DFT results

CoPt2Ni2 in R3m, (11-20) surface, 5.3 Å film | DFT (r2SCAN) | work function φ: 4.80 eV
MnGa2S3Te in P1, neutral Ga vacancy (site 1 of 2), 35-atom cell | hybrid DFT (HSE06) | calculated largest eigenvalue gap in the neighborhood of the Fermi level: 1.206 eV | calculated HOMO-LUMO gap: 0.400 eV | total spin moment ms of the cell: 24 μ_B | largest atomic spin magnetic moment: 4.478 μ_B
Bi2CuU in P4/nmm, No. 129, (100) facet, film thickness 6.8 Å | HISS (remark: not the ground state) | density of states within about 0.2 eV of the Fermi energy: 0.265 states/eV per atom | spin polarization near the Fermi level: -0.80 % | largest atomic spin magnetic moment: 2.702 μ_B
LaRhSn3 in I4mm, (100) surface, 9.5 Å film | hybrid DFT (HSE06) | calculated band gap: 0.00 eV
AlCu2InS4 in I-42m, No. 121, (100) facet, film thickness 5.4 Å | DFT (PBEsol) | specific surface energy: 0.81 J/m²
Fe4PdPtB4 in P4/m | hybrid DFT (HSE06) | density of states within about 0.4 eV of the Fermi energy: 0.348 states/eV per atom | spin polarization near the Fermi level: -32.86 % | largest atomic spin magnetic moment: 3.231 μ_B
Al2CuIrRu2 in P4/mmm, No. 123 | PET-MAD-S 1.6 (machine-learned potential) | Voigt–Reuss–Hill shear modulus: 99.81 GPa | E_VRH: 258.8 GPa | elastic stiffness c11: 310.0 GPa | elastic stiffness c12: 165.5 GPa | elastic stiffness c13: 170.4 GPa | elastic stiffness c33: 277.3 GPa
CoSc2Si2 in P4/mbm, No. 127, (100) facet, film thickness 12.2 Å | DFT (r2SCAN) | work function φ: 3.49 eV
Ir3Ti5 in P4/mmm, No. 123, Mg at the Ti position (site 3 of 3), 1 of 20 replaced | DFT (PBEsol) | density of states within about 0.4 eV of the Fermi energy: 0.794 states/eV per atom
As3Pd2Sr3 in P21/m, No. 11, neutral Sr vacancy (9-fold site), 32-site supercell | DFT (r2SCAN) | avg. 1NN radial relaxation around the defect (+ outward, − inward): -0.044 angstrom | largest atomic shift in the host crystal: 0.225 angstrom
CoFe2 in I4/mmm, No. 139, (110) facet, film thickness 4.0 Å | DFT (PBEsol) | magnetic moment per atom: 2.38 μB per atom
KO6ScTi2 in C2/c, No. 15 | hybrid DFT (HSE06) | calculated largest eigenvalue gap in the neighborhood of the Fermi level: 5.013 eV | calculated HOMO-LUMO gap: 5.013 eV
AmP in Fm-3m, No. 225, (110) facet, film thickness 8.0 Å | HSEsol | calculated band gap: 0.00 eV
CGe6 in R3m, No. 160, neutral Ge vacancy (site 2 of 12), 42-atom simulation cell, C-rich chemical potentials | optB88-vdW (remark: doubtful: it includes the strain energy of another functional's geometry) | formation energy: 1.20 eV
fergusonite O4TaTb, (010) facet, film thickness 5.5 Å | DFT (PBEsol) | magnetic moment per atom: 1.00 μB per atom
AlCa6Mg5 in C2/m, No. 12, Mn at the Mg position (site 1 of 3), 1 of 10 replaced | hybrid DFT (HSE06) | density of states within about 0.4 eV of the Fermi energy: 0.573 states/eV per atom | spin polarization near the Fermi level: -0.74 % | total spin moment ms of the cell: 4.523 μ_B | largest atomic spin magnetic moment: 4.883 μ_B